DFT results

| Crystal | Space group | Case | Theory | Remark | Energy relative to the Pm ordering with 46% unlike pairs [meV/atom] |
|---|---|---|---|---|---|
| In8P3As5 | Pm | Pm order with 33% unlike pairs | PBEsol | - | -0.101 |
| Cd4AsPCl2 | #6 | Pm site ordering, fraction of unlike pairs = 62% | rev-vdW-DF2 | - | -93.28 |
| Mg4SSeTe2 | #6 | Pm site ordering, fraction of unlike pairs = 62% | r2SCAN+D4 | doubtful: it includes the strain energy of another functional's geometry | -22.29 |
| Cd4S2TeSe | #25 | Pm site ordering, fraction of unlike pairs = 62% | TPSS | doubtful: it includes the strain energy of another functional's geometry | 4.692 |
| Al4AsPSb2 | #25 | Pm site ordering, fraction of unlike pairs = 62% | PW91 | doubtful: it includes the strain energy of another functional's geometry | 16.77 |